Calculated properties

Task: estimate the HSE12s result for Zr3Cu2 [I4/mmm].
Answer: density of states within about 0.2 eV of the Fermi level 0.700 states/eV per atom

Task: estimate the LDA result for Y2AsTe [R-3m] (on the lattice of Y2PTe).
Answer: density of states within about 0.2 eV of the Fermi level 0.341 states/eV per atom and mean Fermi velocity 6.789 10⁵ m/s